Simulation summary

[r²SCAN] NbSiAs, slab model of the (100) surface, around 10 angstroms thick, outermost arsenic swapped out for germanium: density of states within about 0.2 eV of the Fermi energy = 0.510 states/eV per atom
[LDA (VWN)] ordered W0.5Mo0.5Si2, slab model of the (010) surface, ~8 Å slab cut parallel to {001} of the tetragonal parent structure, with As occupying the outermost Si sites (remark: doubtful): density of states within about 0.2 eV of the Fermi energy = 0.759 states/eV per atom
[AM05] Cu2La (space group P6/mmm, no. 191), (10-11) facet, 10.5 Å thin film: density of states within about 0.2 eV of the Fermi energy = 0.783 states/eV per atom
[GGA-PBE] titanium monosilicide (TiSi) (space group Cmmm, no. 65), (100) facet, 10.9 Å thin film: density of states within about 0.2 eV of the Fermi energy = 0.678 states/eV per atom